Computed values

Al₅N₂P₂As (space group R3m), uniaxially strained by -2% along [1-100] by hybrid DFT (HSE06) -> density of states within about 0.2 eV of the Fermi level 0.018 states/eV per atom, energy relative to the unstrained cell 2.776 meV/atom, uniaxial stress, positive in tension -2.769 GPa
chalcopyrite copper indium telluride, under biaxial strain of -1.5% in the (110) plane, other dimensions fixed by GLLB-SC -> calculated band gap 0.77 eV [expt.: unstrained CuInTe2 (chalcopyrite, I-42d): band gap = 0.95 eV (298 K)]